Within r2SCAN+rVV10, AgInSeS (Cc) is found to have an Ag-projected mean phonon frequency of 70 cm-1, an In-projected mean phonon frequency of 123 cm-1, a Se-projected mean phonon frequency of 148 cm-1 and a S-projected mean phonon frequency of 251 cm-1.

Within DFT (r2SCAN), Ba3CaSb2O9 (C2/c) is found to have a Ba-projected mean phonon frequency of 89 cm-1, a Ca-projected mean phonon frequency of 265 cm-1, a Sb-projected mean phonon frequency of 240 cm-1 and an O-projected mean phonon frequency of 392 cm-1.

Within DFT (r2SCAN), La2O2(CN2) (P-3m1) is found to have a La-projected mean phonon frequency of 142 cm-1, a C-projected mean phonon frequency of 840 cm-1, an O-projected mean phonon frequency of 364 cm-1 and a N-projected mean phonon frequency of 532 cm-1.

barium chromium sulfide (Ba3Cr2S6) (R-3c) was studied in DFT (r2SCAN), where its Ba-projected mean phonon frequency equals 88 cm-1, its Cr-projected mean phonon frequency equals 207 cm-1 and its S-projected mean phonon frequency equals 221 cm-1.